Computed values

Formula & Case & Theory & Remark & avg. ICOHP (Si–Si back bonds, intact), before modification, surface Si binding 1 added I [eV] & avg. ICOHP (Si–Si back bonds, intact), after modification, surface Si bound to 1 added I [eV] \\
\hline
clean p(2×2)-reconstructed Si(100) surface with asymmetric (buckled) dimers after uptake of 6.8 I atoms/nm² & lateral cell area of 1.18 nm² & r2SCAN+rVV10 & from a provisional projection & -5.59 & -5.26 \\